Simulation summary

Q: What does DFT (r2SCAN) give for BaNdInO₄ (barium neodymium indium oxide) in P2₁/c (remark: 4f moments left out)?
A: The net magnetic moment is 0.00 μB per atom.

Q: What does hybrid DFT (HSE06) give for Sb₇O₆F₉ in Aem2?
A: The computed band gap is 4.06 eV.

Q: What does DD-RSH-CAM with spin-orbit coupling give for Rb₆HgS₄ (rubidium mercury sulfide) in P6₃mc?
A: The computed excess of the least direct gap over the band gap by DD-RSH-CAM is 0.00 eV.

Task: estimate the the study of adsorption in HSE06 (starting from r2SCAN's structures) result for a (010) slab of La-Ni-Bi compound La₂Ni₂Bi in Cmmm.
Answer: adsorption energy of OH by HSE06 -1.18 eV, adsorption energy of Cl by HSE06 -2.02 eV and adsorption energy of Cl less that of OH by HSE06 -0.844 eV

Task: estimate the DFT (r2SCAN) result for Ru3AuAl4 in P4/mmm.
Answer: computed band gap 0.00 eV

Q: What does hybrid DFT (HSE06) give for Mg2CdSe3 in Cc?
A: The computed least direct gap is 2.89 eV and the computed band gap with spin-orbit coupling is 2.76 eV.

Task: estimate the DFT (r2SCAN) result for ordered Ga₀.₂₅Al₀.₇₅As(100) surface in P4̄3m.
Answer: surface energy 1.22 J/m²

Task: estimate the r2SCAN+rVV10 result for BiRuTe in P21/c.
Answer: volume 23.4 Å³ per atom